First-principles data

In6O (R-3m) by r²SCAN => lattice constant a 8.323 Å, lattice parameter c 21.41 Å